Simulation summary

Within DFT-r2SCAN, HfLi2Ag2Hg in #8 is found to have a mean nearest-neighbour (NN) distance of silver for a coordination number of 12 of 2.965 Å.